r2SCAN+rVV10 predicts that Sn3SeS3 [P21/m] has a small-sphere absorption in water over the 400–700 nm range of 6.8 μm²/μm³ and a small-sphere absorption in water over the 700–1350 nm range of 1.6 μm²/μm³.
r2SCAN predicts that hexagonal TaPdCu [P6̄m2] has a small-sphere absorption in water over the 400–700 nm range of 11 μm²/μm³ and a small-sphere absorption in water over the 700–1350 nm range of 5.9 μm²/μm³.
r2SCAN predicts that cubic TaNbVW [F4̄3m] has a small-sphere absorption in water over the 400–700 nm range of 12 μm²/μm³ and a small-sphere absorption in water over the 700–1350 nm range of 4.6 μm²/μm³.
r2SCAN predicts that tetragonal Y₂ScCu₃Ga₄ [P4̄m2] has a small-sphere absorption in water over the 400–700 nm range of 21 μm²/μm³ and a small-sphere absorption in water over the 700–1350 nm range of 5.1 μm²/μm³.